Calculated properties

Task: estimate the scalar-relativistic r2SCAN result for an isolated pair of neutral Pd and Ag atoms (lowest electronic state found, positive if the Ag end is positive).
Answer: electric dipole moment μ(r = 0.8 Å) -0.61 D, electric dipole moment μ(r = 0.9 Å) -0.89 D, electric dipole moment μ(r = 1 Å) -0.14 D, electric dipole moment μ(r = 1.1 Å) -0.25 D, electric dipole moment μ(r = 1.2 Å) -1.47 D and electric dipole moment μ(r = 1.3 Å) -0.65 D

Task: estimate the r2SCAN result for an O atom (bonded to 2 In and 2 Ga; 2.71 Å from the defect) at an O vacancy holding one H (charge +1; as H on metal; the missing O was bonded to 1 In and 3 Ga; nearest metals Ga at 2.1 Å, Ga at 2.1 Å, In at 2.2 Å, Ga at 2.4 Å and Ga at 3.2 Å) in amorphous In-Ga oxide (In:Ga = 1:2) (remark: not checked against measurements; a learned potential made the glass; without the cell's charged background, about 0.2 eV higher per unit of positive charge; with the core hole its sign may differ).
Answer: initial-state chemical shift of the O 1s binding energy from its mean in the defect-free film 0.57 eV and initial-state O 1s core-level binding energy shift relative to the same atom in the defect-free structure 0.31 eV

Task: estimate the LC-ωPBE-D3(BJ)/SMD//B3LYP-D4 with no outer waters result for the aqueous conversion of [Cd(H2PO4)(H2O)5]⁺ (octahedral, singlet, ligand bound by 1 phosphoryl O, protonated at phosphoryl O ×2) to [Cd(H2PO4)(H2O)6]⁺ (pentagonal bipyramidal, singlet, ligand bound by 1 phosphoryl O, protonated at phosphoryl O ×2) (balanced by liquid water; ligand, in any protonation state: phosphate) (remark: not checked against measurements).
Answer: standard Gibbs free energy change at 25 °C 22.0 kJ mol⁻¹

Task: estimate the HSE06 result for O on N's site in β-Si3N4 [P63/m] (charge -2, spin 1/2, on the N site with 3 Si at a mean 1.74 Å, about C1 symmetry, nucleus: Si with 3 N at 1.80 to 1.84 Å, 2.72 Å from the atom with the most spin) (remark: this charge is never the stable one).
Answer: spin-up minus spin-down electron count in the atom's Voronoi cell 0.171 electrons, net s-electron spin within the atom's projector augmented-wave sphere -0.013 electrons, spin-up minus spin-down p occupation in the atom's PAW sphere 0.027 electrons and d-orbital spin population in the atom's PAW sphere 0.031 electrons

Q: What does DD-RSH-CAM give for interstitial lithium in Ta3N5 [Cmcm] (remark: a lower state may be missing; this method missed its lab check)?
A: The maximum stable charge state, q_max is 1 e and the lowest stable charge state is 0.00 e.

Q: What does rev-vdW-DF2 give for the reaction Al(N(CH3)2)3* → Al(N(CH3)2)2* + N(CH3)2* on Al-terminated Al3Ta(110) (remark: this method missed its lab check)?
A: The activation energy (E_a) relative to the adsorbed reactant state is 0.74 eV and the transition-state energy referenced to the vapour-phase reactant is -2.22 eV.

Q: What does HSE06 give for the F_O defect in a-In-Ga-Zn-O with a cation ratio of In:Ga:Zn = 5:1:6 (at an O site originally bonded to Ga at 1.90 Å, Zn at 1.97 Å, In at 2.11 Å, Zn at 2.12 Å) (remark: a learned potential made the glass; not checked against measurements; one site in one model; includes a lasting rearrangement of the glass)?
A: The E_CBM - E(+/−) is -1.22 eV.

Q: What does HSE06 on r2SCAN geometries give for a Ga atom (bonded to 4 O; 3.79 Å from the defect) at an O vacancy holding one H (charge +1; as H on metal; the missing O was bonded to 3 Ga; nearest metals Ga at 1.8 Å, Ga at 1.9 Å, Ga at 2.4 Å, Ga at 3.3 Å and Ga at 3.6 Å) in amorphous Ga2O3 (a-Ga2O3) (remark: such values missed their lab check; a learned potential made the glass; the sign means little, as η is near 1)?
A: The ⁷¹Ga C_Q is 19.9 MHz.

Task: estimate the r2SCAN+rVV10 result for aniline adsorbed on bare Ge(100), with buckled dimers (p(2×2)) (coverage 0.78 per nm², intact).
Answer: total Bader charge summed over the adsorbate atoms, net of nuclear charge 0.13 e and adsorption-induced vacuum level shift -0.77 eV

Q: What does a collision-limit estimate on CCSD(T)//PBE0-D3(BJ) give for the gas-phase reaction COF2 → COF + F (remark: not checked against measurements)?
A: The log10(k∞,max/s⁻¹) at 200 °C is -37.7, the log10(k∞,max/s⁻¹) at 300 °C is -28.0 and the log10(k∞,max/s⁻¹) at 400 °C is -21.2.

Task: estimate the PBEsol + Boltzmann transport with a constant relaxation time result for Zr5Ni4Al [P4/m] (r2SCAN structure) (remark: the same calculation in r2SCAN missed its lab check on Hall coefficients for a constant mean free path).
Answer: 295 K ordinary Hall coeff. (low field, B along a, − for electrons, + for holes) 3.58 ×10⁻¹⁰ m³/C, 295 K low-field ordinary Hall coefficient (B along c, electrons negative, holes positive) 4.64 ×10⁻¹⁰ m³/C and ordinary ⟨R_H⟩ (295 K, B → 0, orientation average) 3.93 ×10⁻¹⁰ m³/C

Q: What does r2SCAN give for B on Hf's site in monoclinic HfO2 [P21/c]?
A: The d_min(B–O), q = +3 is 1.40 angstrom, the boron displacement from the lattice site in the +3 charge state is 1.27 angstrom, the d_min(B–O), q = 0 is 1.37 angstrom and the boron displacement from the lattice site in the 0 charge state is 1.29 angstrom.

Task: estimate the RPBE//rev-vdW-DF2 result for cyclo[C(CH2CH3)CH2CH2CH2CHCH]* → cyclo[C(CH2CH3)CH2CH2CHCHCH]* + H* on Mo(111) (remark: not checked against measurements).
Answer: reaction energy for separately adsorbed reactants and products -0.38 eV

Q: What does r2SCAN with HSE06 band edges give for a barium dopant on a magnesium site in MgO [Fm-3m] (remark: a further charge may be stable)?
A: The maximum stable charge state, q_max is 1 e and the lowest stable charge state is 0.00 e.

Q: What does r2SCAN+rVV10 give for a loss peak (mostly the antisymmetric C-H stretch of CH3 bonded to Si) in the infrared difference spectrum (after less before, reacting groups only, field normal to the surface, 20 cm-1 line width) of the step O-H* + O-SiMe2(NMe2)* → (O)2SiMe2* + HNMe2 (earlier: SiMe2(NMe2)2 binds at O-H and loses NMe2 as HNMe2) on a-SiO2 with 4.1 surface OH sites per nm² (1.5 nm² cell) (remark: such values missed their lab check in r2SCAN+rVV10; one small patch, and a learned potential made the glass; the product may have lower forms)?
A: The harmonic frequency is 3099 cm^-1.

Task: estimate the PBEsol result for anatase TiO2 with 2 Zr for Ti in 8 formula units (one quasi-random cell, stress-free, space group P-1) (remark: not checked against measurements).
Answer: lowest zone-centre optical mode frequency (24-atom cell, LO–TO splitting neglected) 47 cm^-1 and maximum optical phonon frequency at Γ (24-atom cell, LO–TO splitting neglected) 820 cm^-1